Calculated properties

With MACE-MPA-0 (machine-learned potential), we obtain for Sr2NiAu [P63/mmc] a volume of 32.6 Å³ per atom.
With rVV10, we obtain for C6H9N3S2 [P2_1] a mean electron mass of 1.94 electron masses.
With DFT (PBEsol), we obtain for Pt3Cu4Sn [C2/m] a lowest optical phonon at the zone centre (negative if imaginary) of 68.24 cm⁻¹.
Calculations on VMn4Mo5 [P4/mmm] with DFT (r2SCAN) (remark: doubtful: a missing or small moment may come from starting with too little spin, or none) yield an energy of formation of 0.24 eV per atom.
Calculations on delafossite YCuO2 [R-3m] (+1% (0001) biaxial strain) with OFR2 (remark: doubtful) yield a hole mass (harmonic mean over directions) of 2.389 m_e.
With DFT (PBEsol), we obtain for Li4UO5 [I4/m] a calculated smallest direct gap of 2.161 eV.
With MACE-MPA-0 (machine-learned potential), we obtain for Mg2FePN4 [Fmm2] a shear modulus (Hill average) of 69.91 GPa, a Young's modulus (Hill average) of 182.8 GPa, a highest zone-centre vibration of the computed cell of 732.4 cm⁻¹, a Poisson's ratio (Hill average) of 0.308, a longitudinal speed of sound in a polycrystal of 8.481 km/s and a transverse speed of sound in a polycrystal of 4.469 km/s.
Calculations on ScCsTe2O8 [P-3m1] (on the lattice of ScCsSe2O8) with PBEsol0 yield a calculated band gap of 5.56 eV.
With SevenNet-0 (machine-learned potential), we obtain for Mg2ZrMoN4 [P2/m] a bulk modulus of 191 GPa.
With LAK, we obtain for LaSb2O4Cl [P4/mmm] a volume of 17.3 Å³ per atom.
With MACE-MPA-0+D3(BJ) (machine-learned potential), we obtain for C10H10Cl4N2Pt [C2/m] (2 GPa) a lowest optical phonon at the zone centre (negative if imaginary) of 53.69 cm⁻¹.
Calculations on Hf3Fe [Cmcm] (+1% (001) biaxial strain) with DFT (r2SCAN) yield a calculated band gap of 0.00 eV.